crystal  system  functional  remark  defect charge q stable over the whole In0.5Ga0.5As bandgap [e]
near-interfacial O vacancy in the Al2O3/In0.5Ga0.5As(001) heterostructure (As-terminated substrate)  1.0 Å into the amorphous Al2O3 from interface 1, the upper As-terminated (001) face of In0.5Ga0.5As against Al2O3, at a site bonded to 3 Al  HISS  one site in one model; shallow levels aren't counted; includes a wider rearrangement of the stack  0.00